Calculated properties

Within r²SCAN+rVV10, K substituting for Sr in SrHfO3 in Pnma (1 in 8) is found to have a net spin moment of the cell of 1 μB and a largest spin moment on one atom of 0.077 μB.
A neutral Ni vacancy in HMnNiO3 in Cmc21 (24-atom cell) was studied in r²SCAN+rVV10, where its net spin moment of the cell equals 2 μB and its largest spin moment on one atom equals 3.273 μB.
A neutral Zr monovacancy ($\mathrm{V_{Zr}}$) in CsCuSe$_3$Zr in #63 (36 atoms per supercell) was studied in B1WC (remark: doubtful), where its net spin moment of the cell equals 0.000 μB.
Bi on the S site ($\mathrm{Bi_{S}}$) (next to 2 Co, 1 Cr and 1 Mg) in CoCrMgS$_4$ in #74 (sublattice concentration 1/16) was studied in r²SCAN+rVV10, where its net spin moment of the cell equals 13 μB and its largest spin moment on one atom equals 2.986 μB.
A neutral H vacancy in LiOH in P4/nmm (24-atom cell) was studied in rVV10, where its net spin moment of the cell equals 1 μB and its largest spin moment on one atom equals 0.746 μB.
Ge substituting for In (site 4 of 4) in CdIn4P4S in R3m (1 in 16) was studied in LDA (remark: doubtful), where its net spin moment of the cell equals 0.316 μB and its largest spin moment on one atom equals 0.041 μB.
Bi on the Se site ($\mathrm{Bi_{Se}}$) (site 3 of 3) in MoSSe$_3$W in #10 (sublattice concentration 1/12) was studied in LDA (remark: doubtful: the moment doesn't fit the electron count, so bands are partly filled on this k-mesh), where its net spin moment of the cell equals 0.710 μB and its largest spin moment on one atom equals 0.092 μB.
Cl on the O site ($\mathrm{Cl_{O}}$) (5-fold site) in LaNO$_2$Ti in #24 (25% Cl doping) was studied in MS2, where its net spin moment of the cell equals 1 μB and its largest spin moment on one atom equals 0.483 μB.
A Se atom occupying a Br lattice site in Y₂O₂BrI in No. 99 (site fraction 1/4) was studied in SCAN+rVV10, where its net spin moment of the cell equals 1 μB.
Within EV93, Ru on the vanadium site ($\mathrm{Ru_{V}}$) in O$_7$V$_2$Zr in #205 (sublattice concentration 1/8) is found to have a net spin moment of the cell of 1.001 μB and a largest spin moment on one atom of 0.556 μB.
Within vdW-DF-C09, a neutral O monovacancy ($\mathrm{v_{O}}$) (3-fold site) in O$_8$SiSrV$_2$ in #147 (36 atoms per supercell) is found to have a net spin moment of the cell of 2 μB and a largest spin moment on one atom of 0.873 μB.
F on the O site ($\mathrm{F_{O}}$) in AgO$_2$Rb in #47 (sublattice concentration 1/16) was studied in optB86b-vdW, where its net spin moment of the cell equals 1 μB and its largest spin moment on one atom equals 0.177 μB.
Within optPBE-vdW, Sc on the Cu site ($\mathrm{Sc_{Cu}}$) in CCuNS in #186 (sublattice concentration 1/8) is found to have a net spin moment of the cell of 1.999 μB and a largest spin moment on one atom of 0.809 μB.
O substituting for F (site 1 of 3) in SrMnF5 in C2/c (1 in 20) was studied in r²SCAN+rVV10 (remark: not the ground state), where its net spin moment of the cell equals 15 μB and its largest spin moment on one atom equals 3.402 μB.
Bi on the Ca site ($\mathrm{Bi_{Ca}}$) in CaF$_6$Mn in #149 (sublattice concentration 1/6) was studied in PBEsol, where its net spin moment of the cell equals 19 μB and its largest spin moment on one atom equals 2.621 μB.
Within PBEsol, a neutral Ca-on-Ba antisite (site 1 of 2) in Ba3CaRu2O9 in P63/mmc (30-atom cell) (remark: not the ground state; doubtful: a missing or small moment may come from starting with too little spin, or none) is found to have a net spin moment of the cell of 7.998 μB and a largest spin moment on one atom of 1.017 μB.
Within TM, Si on the P site ($\mathrm{Si_{P}}$) (6-fold site) in KP in #19 (sublattice concentration 1/16) is found to have a net spin moment of the cell of 1 μB and a largest spin moment on one atom of 0.150 μB.
In on the Si site ($\mathrm{In_{Si}}$) (site 1 of 2) in GeN$_4$Si$_2$ in #11 (sublattice concentration 1/8) was studied in mBEEF, where its net spin moment of the cell equals 1 μB and its largest spin moment on one atom equals 0.222 μB.
A neutral N vacancy in CsNiC2N2Br in I4/mmm (28-atom cell) was studied in PBEsol (remark: doubtful: the cell isn't fully relaxed), where its net spin moment of the cell equals 3 μB and its largest spin moment on one atom equals 1.339 μB.
Within vdW-DF-C09, a neutral Al vacancy (5-fold site) in Al2O3 in P63/mmc (40-atom cell) is found to have a net spin moment of the cell of 3 μB and a largest spin moment on one atom of 0.465 μB.
Within r²SCAN+D3(BJ), Ir substituting for Os in CsRb2OsO4 in I-4m2 (1 in 4) is found to have a net spin moment of the cell of 5 μB and a largest spin moment on one atom of 1.019 μB.
Within TASK, B on the Si site ($\mathrm{B_{Si}}$) (site 3 of 4) in O$_2$Si in #14 (sublattice concentration 1/16) is found to have a net spin moment of the cell of 0.999 μB and a largest spin moment on one atom of 0.336 μB.
Mg on the Pb site ($\mathrm{Mg_{Pb}}$) in alpha-O$_2$Pb in #60 (12.5% Mg doping) was studied in PBEsol+SOC, where its net spin moment of the cell equals 2.031 μB, its largest spin moment on one atom equals 0.395 μB and its largest orbital moment on one atom, in size equals 0.003 μB.
Within vdW-DF2, a neutral Ga monovacancy ($\mathrm{V_{Ga}}$) (site 1 of 2) in Al$_2$Ga$_2$In$_3$P$_7$ in #160 (42 atoms per supercell) (remark: doubtful: the moment doesn't fit the electron count, so bands are partly filled on this k-mesh) is found to have a net spin moment of the cell of 0.554 μB and a largest spin moment on one atom of 0.058 μB.
A neutral Ga monovacancy ($\mathrm{V_{Ga}}$) (site 6 of 7) in As$_3$Ga$_7$P$_4$ in #8 (42 atoms per supercell) was studied in r²SCAN (remark: doubtful: the moment doesn't fit the electron count, so bands are partly filled on this k-mesh), where its net spin moment of the cell equals 1.667 μB and its largest spin moment on one atom equals 0.297 μB.
Within PBEsol, Sb on the Cd site ($\mathrm{Sb_{Cd}}$) in CdCr$_2$S$_4$ in #141 (sublattice concentration 1/4) (remark: doubtful: the moment doesn't fit the electron count, so bands are partly filled on this k-mesh) is found to have a net spin moment of the cell of 23.55 μB and a largest spin moment on one atom of 2.838 μB.
S substituting for O (site 2 of 4) in VP2O7 in P1 (1 in 28) was studied in LDA, where its net spin moment of the cell equals 4 μB and its largest spin moment on one atom equals 1.103 μB.
Within HSEsol, a neutral Mn monovacancy ($\mathrm{V_{Mn}}$) in CuMnSe$_3$Sr in #63 (36 atoms per supercell) is found to have a net spin moment of the cell of 17.07 μB and a largest spin moment on one atom of 4.364 μB.
Within TM, a neutral Mn monovacancy ($\mathrm{V_{Mn}}$) in F$_5$Li$_2$Mn in #15 (32 atoms per supercell) is found to have a net spin moment of the cell of 2.996 μB and a largest spin moment on one atom of 2.662 μB.
Within optPBE-vdW, a neutral Hf monovacancy ($\mathrm{V_{Hf}}$) in HfLaNO$_2$ in #24 (30 atoms per supercell) (remark: doubtful: the moment doesn't fit the electron count, so bands are partly filled on this k-mesh) is found to have a net spin moment of the cell of 1.489 μB and a largest spin moment on one atom of 0.686 μB.
Within PBEsol, a neutral Co-on-V antisite (next to 8 Co and 4 V) in V3Co5 in Cmmm (32-atom cell) (remark: doubtful) is found to have a net spin moment of the cell of 0.453 μB.
Within LDA, Nb on the In site ($\mathrm{Nb_{In}}$) in GaInO$_4$Zn in #160 (sublattice concentration 1/4) (remark: doubtful: the moment doesn't fit the electron count, so bands are partly filled on this k-mesh) is found to have a net spin moment of the cell of 1.31 μB and a largest spin moment on one atom of 0.880 μB.